{"compound": "a-HfO₂ (6.7 OH/nm²)", "system": "reaction O-H* + InMe3 → O-InMe2* + CH4 (InMe3 = trimethylindium) at a full inhibitor layer of (dimethylamino)trimethylsilane (bound by SiMe3(NMe2) + H* → SiC3H9* + C2H7N; 2.5 per nm²), cell footprint 1.19 nm²", "method": "ωB97M-V//r2SCAN+rVV10", "remark": "not checked against measurements; one patch of a glass that a learned potential made", "apparent barrier (transition state vs. separated reactants) [eV]": -0.17, "energy barrier with respect to the adsorbed state [eV]": 0.73, "change in transition-state energy due to the inhibitor (inhibited − uninhibited, most favorable site on each) [eV]": 0.42, "ΔE_rxn (separated reactants → adsorbed products) [eV]": -1.07, "ΔE_rxn (separated reactants → separated products) [eV]": -1.83}